formula, symmetry, system, method, remark, result
anatase (titanium dioxide), -, "Na in an interstitial position (Naᵢ), with the pure elements as reservoirs", rev-vdW-DF2 with HSE06 band edges, a lower state may be missing; not checked against measurements, formation energy with Fermi level in mid gap -1.35 eV; most stable charge with Fermi level in mid gap 1 e
"free-standing Hf₀.₅Zr₀.₅O₂ slab (parent phase: polar orthorhombic Pca21, orientation: (011), cation layers: 8)", -, "polar axis c, Hf and Zr in alternate planes, with 1 × (NH2⁻ added on the positive face and H⁺ added on the negative face) per 37 Å² cell", HSE06 on r²SCAN+rVV10 geometries, not checked against measurements, "surface energy (mean of both faces, relative to the crystal and free NH3 at 0 K) 1.21 J/m2; energy relative to the bulk monoclinic (P21/c) phase and free NH3 at 0 K 421.2 meV per cation; energy of the crystal that it was cut from relative to the bulk monoclinic (P21/c) phase 66.5 meV per cation"
F in-diffusion saddle point for the Si termination of Mo₃Si(110), -, "1.5 F atoms/nm², between its most stable site up to 2.15 Å deep and that 2.15 to 4.3 Å deep", rev-vdW-DF2, -, vibrational frequency of F in the fixed host (lower of two modes across the path) 433 cm⁻¹; vibrational frequency of F in the fixed host (higher of two modes across the path) 494 cm⁻¹
HfSiO₄ (amorphous), -, "reaction Si-O + H2O → Si-OH + H-O of one molecule with one Si-O bond, at one 1.65 Å bond picked for a low transition state, with the attacked Si bonded to 4 O, and the leaving O to 1 Si and 2 Hf at angles of 102° and 127° to the bond", r²SCAN+rVV10, a learned potential made the glass; other bonds change too, zero-point correction to the energy of the molecule beside the bond before it reacts (relative to the free gas and the empty glass) 0.13 eV
"initially bare MgO(100), after adsorbing 2.8 HCl per nm²", -, "removal of one surface atom as H2O(g), 1.41 nm² cell", HSE06//r²SCAN+rVV10, "not checked against measurements; a rebuilt layer, which a real surface needn't reach; an upper bound", "removal energy (at the easiest site found, with any ligands taken from the surface) 1.58 eV"
gas-phase dissociative ionization e⁻ + Hacnac → CH3C(O)CHC(CH3)NH⁺ (rearranged) + CH3 + 2 e⁻, -, parent molecule: 4-methylamino-3-penten-2-one, B2GP-PLYP-D3(BJ)//ωB97X-D3(BJ), this method's mean absolute error is over its lab check's limit, thermochemical threshold energy at 0 K 10.95 eV
2H-tungsten diselenide, P6₃/mmc, "Nb at the W position adjacent to N at the Se position (Nb_{W}–N_{Se}), 2H polytype, at the measured lattice, charge 0, Cs symmetry", r²SCAN, -, mean distance from N to 2 W neighbours (for the defect's N) 1.987 Å; net spin moment 0 μB
an adlayer of CO on Si-terminated C49-TiSi2(021) (axes a < c < b), -, 1.36 nm² cell, rev-vdW-DF2, -, work function (5.9 per nm²) 5.74 eV; mean Bader charge per adsorbate (5.9 per nm²) -0.41 e; work function (7.4 per nm²) 5.89 eV; mean Bader charge per adsorbate (7.4 per nm²) -0.41 e; work function (9.6 per nm²) 5.57 eV; mean Bader charge per adsorbate (9.6 per nm²) -0.44 e
W, Im-3m, "jump of one solute Ti atom into a neighboring W vacancy, 2.74 Å jump with fractional vector 0.5, 0.5, 0.5", RPBE + a wind-force scattering model, the same calculation in r2SCAN missed its lab check; the calculated sign isn't robust; its sign is often wrong in transition metals, "electron-wind coefficient K, the wind's effective charge times the resistivity (negative if pushed along the electron flow) (current along the jump) 36 μΩ cm"
cation-codoped polar orthorhombic ZrO₂ containing Ga (3.12% of cation sites) and Nb (3.12% of cation sites), -, "stress-free, one quasi-random Zr30GaNbO64 cell", HSE, not checked against measurements, mean optical permittivity 4.70
"monoclinic Hf₀.₅Zr₀.₅O₂ of space group P21/c doped with La (6.25% of cation sites) and Sc (6.25% of cation sites), compensated by vacancies on 3.12% of O sites", -, "stress-free, one quasi-random Hf14Zr14La2Sc2O62 cell", r²SCAN+rVV10, -, effective coordination number of Sc 5.7; mean bond length of Sc 2.113 Å; effective coordination number of O 3.3; mean bond length of O 2.137 Å
one Na atom on suspended single-layer 1H-WSe₂ containing one W vacancy, -, at the transition state for passing through, r²SCAN+rVV10, -, height above the sheet's mid-plane 1.86 Å; Bader charge of Na 0.82 e; Hirshfeld moment of Na 0.00 μB; net spin moment 1 μB; shortest Na-Se distance 2.49 Å; deformation energy of the sheet 1.36 eV
rutile germanium dioxide, -, "Ge vacancy (V_{Ge}), charge 0, spin 1, about Cs symmetry, nucleus: O with 3 Ge at 1.83 to 1.90 Å, 4.49 Å from the atom with the most spin, mean of 2 alike", DD-PBE0 on HSE06 geometries, "a lower, rearranged state exists; the state is in doubt; the ground state is unsure", isotropic ¹⁷O hyperfine coupling a -2.44 MHz; axial ¹⁷O hyperfine coupling b (A∥ = a + 2b) -0.75 MHz; quadrupole coupling eQVzz/h of ¹⁷O 7.48 MHz; net spin on the atom (in its Voronoi cell) 0.007 electrons
Mo_3 cluster on the clean NiAl(110) surface, -, lowest flat-lying form, r²SCAN+rVV10, -, shortest Mo-Mo distance within the cluster 2.31 Å; shortest distance to a surface Ni atom 2.51 Å; net Bader charge on the cluster -0.17 e; net Hirshfeld spin moment on the cluster 0.0 μB; adhesion energy against the free cluster frozen in this shape (positive if bound) 8.33 eV
gaseous AlCl(OtBu), -, name: (tert-butoxo)chloroaluminium, binary-encounter-Bethe (BEB) theory on Hartree-Fock orbitals with an ωB97M-V threshold, not checked against measurements, total electron-impact ionization cross section at 70 eV 17.5 Å²; total electron-impact ionization cross section at 100 eV 17.0 Å²; total electron-impact ionization cross section at 200 eV 13.5 Å²; total electron-impact ionization cross section at 500 eV 7.87 Å²; total electron-impact ionization cross section at 1000 eV 4.76 Å²
N_O in a-Ga₂O₃, -, "at an O site originally bonded to Ga at 1.81 Å, Ga at 1.87 Å, Ga at 1.92 Å", DD-PBE0, "a learned potential made the glass; not checked against measurements, and a related check on crystals missed; a single hole may be bound too weakly; one site in one model", effective correlation energy U 0.01 eV
"O-covered Mo(110) (0.50 ML, threefold sites, 2×1)", -, "surface Mo atom (bonded to 2 O and 10 Mo, and to O of the adsorbate; 1.1 Å below the adsorbate-free surface's top heavy atom) beside reacted MeSO3H (split into CH3O3S (on Mo) and H (on O)), coverage 0.89 per nm²", RPBE ΔSCF on r²SCAN+rVV10 geometries, "its lab check passed, but had no case like this; other products may be lower", "core-level Mo 3d5/2 binding energy (from the Fermi level, calibrated to one measured line) 228.35 eV; core-level Mo 3d5/2 binding-energy shift (relative to the substrate's own line) 0.45 eV"
C, Fd-3m, "intrinsic stacking fault on (111), repeated every 47 Å", HSE06 on r²SCAN geometries, a shift away from the gap comes only from the repetition, calculated band gap narrowing 0.011 eV; valence band edge relative to the perfect crystal's 0.046 eV; conduction band edge relative to the perfect crystal's 0.035 eV
rocksalt-structured Al₀.₆₇Sc₀.₃₃N with 4.17% of its cation sites taken by Ca and 4.17% by Si, -, "stress-free, one quasi-random Al28Sc16Si2Ca2N48 cell", DFT-LDA, not checked against measurements, lattice constant a 4.206 Å
2×1-reconstructed Si(100) with both atoms of each dimer terminated by one H apiece, -, "reaction Si-H* + MoO2Br2 → Si-(MoO2Br2·H)*, 1.18 nm² cell, gas at 10 Pa", transition-state theory on optB88-vdW//r²SCAN+rVV10, r2SCAN+rVV10 missed its lab check on sticking probabilities; with estimated vibrations, log10 of the rate constant of the reaction from the adsorbed state in s⁻¹ (250 °C) 4.9
zinc-blende SiGe, F-43m, "vacancy of Si next to interstitial H, an ordered alloy, charge 0, spin 1/2, about Cs symmetry, nucleus: Si with 4 Ge at 2.40 Å, 6.05 Å from the atom with the most spin", r²SCAN on HSE06 geometries, the isotropic part lacks core polarization, isotropic ²⁹Si hyperfine coupling a -13.6 MHz; axial ²⁹Si hyperfine coupling b (A∥ = a + 2b) -2.14 MHz
CHCCHCHCHC* dissociation into CCHCHCHC* and CH* on Ir(111), -, -, r²SCAN+rVV10//rev-vdW-DF2, the same calculation in rev-vdW-DF2 missed its lab check, activation barrier from the adsorbed reactant 1.14 eV
isolated Al adatom on single-layer MoS₂, -, -, r²SCAN+rVV10, may depend on the cell and k-mesh, distance to the nearest S atom (at its lowest site) 2.56 Å; height above the clean surface's outermost atom (at its lowest site) 1.77 Å; Bader charge (at its lowest site) 1.02 e; magnitude of its Hirshfeld spin moment (at its lowest site) 0.00 μB
a-Al₂O₃ (7.2 OH/nm²), -, "benzotriazole adsorbed, 1.11 nm² cell", ωB97M-V//r²SCAN+rVV10, not checked against measurements; includes a surface proton's move; one patch of a glass that a learned potential made; the slab has a lower form, molecular adsorption energy (negative if bound) -1.53 eV
gaseous Ge(NH2), -, name: amidogermanium, r²SCAN-D4//ωB97X-D3(BJ), not checked against measurements, vertical ionization energy 7.02 eV; adiabatic ionization energy 6.98 eV; adiabatic electron affinity 0.35 eV; anion vertical detachment energy 0.64 eV
S substituting for Si at the (112)[1-10] symmetric tilt grain boundary in C11b MoSi2, -, "substituting for Si 1.1 Å from the boundary plane, one solute atom per 0.82 nm²", r²SCAN, not checked against measurements, segregation energy from a substitutional site in bulk MoSi2 (negative if bound) -1.11 eV
ferroelectric orthorhombic hafnium oxide, -, "F at the O position adjacent to C at the O position (F_{O}–C_{O}), in its lowest form at each charge", HSE, not checked against measurements, "relaxation volume (charge -3, Fermi level at the valence band top) 12.6 Å³; relaxation volume (charge -3, Fermi level at the conduction band bottom) 8.4 Å³"
a-InGaZnO₄ model prepared by cooling at 270 K/ps, -, "O atom (bonded to 2 In and 2 Zn; 3.53 Å from the defect) at interstitial H (charge -1; as a hydroxyl; nearest metals In at 2.5 Å, In at 2.5 Å, In at 2.8 Å, Zn at 2.8 Å and In at 3.0 Å)", HSE06 on r²SCAN geometries, "such values missed their lab check; a learned potential made the glass; metals trap two of the electrons, and in HSE06 such forms are almost never as stable as charge +1", quadrupole coupling C_Q of ¹⁷O 1.64 MHz
the aqueous cleavage of the Si-C bond of Si(OH)3-CH3 (a cluster model of a low-k organosilicate) by F⁻, -, "3 further explicit waters, etchant at 1 mol/L, associative path", ωB97M-V/C-PCM//B3LYP-D4, this method missed its lab check, "Gibbs energy barrier at 25 °C (largest rise from the reactants or any minimum reached first) 150.0 kJ/mol; log10 of the Eyring rate per bond in s⁻¹ (25 °C, 1 mol/L of etchant) -13.5"
RhSi, P213, "free-standing 0.59 nm diameter [110] nanowire, 14 atoms per repeat, as Rh7Si7, 300 K, current along the wire", PBEsol + non-self-consistent spin-orbit coupling on rescaled r²SCAN geometries, not checked against measurements, ballistic conductance (Fermi level shifted by -0.2 eV) 0.663 G₀; ballistic conductance (Fermi level shifted by -0.1 eV) 1.01 G₀; ballistic conductance (Fermi level shifted by +0.1 eV) 1.26 G₀; ballistic conductance (Fermi level shifted by +0.2 eV) 1.56 G₀
monoclinic (P21/c) ZrO2 with Gd on 6.25% of the cation sites and compensating vacancies on 1.56% of the O sites, -, "clamped to the polar phase's (001) plane at +1% biaxial strain, in its own lowest orientation, one quasi-random Zr30Gd2O63 cell", r²SCAN+rVV10, not checked against measurements, shortest edge of the pseudocubic cell 5.139 Å; middle edge of the pseudocubic cell 5.279 Å; longest edge of the pseudocubic cell 5.330 Å
aqueous [Cr(HO2)(H2O)5]²⁺, -, "octahedral, quartet, ligand bound by 1 O, protonated at O; ligand, in any protonation state: peroxide", ωB97M-V/SMD//B3LYP-D4 with no outer waters, -, Wiberg bond order from Cr to the ligand's O 0.66; lowest Wiberg bond order from Cr to water 0.27; highest Wiberg bond order from Cr to water 0.35